DFT results

## α-cristobalite SiO2 (101) with silanol number αOH = 4.9 nm⁻² (single silanols), N atom (in C8H23N4Ta; bonded to 2 C and Ta; accepting an H bond from O; one of 3 alike) of the adsorbed product of the step O-Ta(NMe2)4* + H → O-Ta(NMe2)3(NMeCH2)* + H2 (earlier: Ta(NMe2)5 binds at O-H and loses NMe2 as HNMe2), areal coverage of 0.61 per square nanometer
HSE06 ΔSCF on r2SCAN+rVV10 geometries results
remark: its lab check passed, but had no case like this; the product may have lower forms
EB(N 1s) (adsorbate-free surface E_vac = 0, calibrated to one experimental line): 403.56 eV